First-principles data

1. Mn3SiB (#187): DFT-r2SCAN K0 149 GPa
2. CuCr5S8 (#119), (110) face: DFT-r2SCAN surface energy γ 0.65 J m-2
3. β-B2O3: r2SCAN0 calculated minimum direct band gap 12.24 eV, density 3.16 g/cm^3, energy relative to competing phases -1966 meV/atom [experiment: density = 3.11 g/cm³ (B2O3-II)]
4. Re2FeB6 (#194): DFT-r2SCAN (remark: the magnetic order is undecided) largest atomic magnetic moment 0.94 μ_B, saturation magnetisation μ_0M_s 0.12 T, absolute DOS spin polarization at EF 8 %, ferromagnetic stabilization energy relative to the lowest competing magnetic order 0.0 meV per magnetic atom
5. TiNbNi2 (#156): DFT-r2SCAN volume per atom 13.7 Å3/atom
6. MgSnP2 (#33): DFT-HSE06 calculated minimum direct band gap 2.19 eV, calculated band gap including spin-orbit coupling 2.18 eV
7. YCoMnF7 (P63mc): r2SCAN+U largest atomic magnetic moment 4.13 μ_B, saturation magnetisation μ_0M_s 0.15 T, ferromagnetic stabilization energy relative to the lowest competing magnetic order -28 meV per magnetic atom
8. ScNiAg3Bi3 (#25): r2SCAN+rVV10 volume per atom 22.2 Å3/atom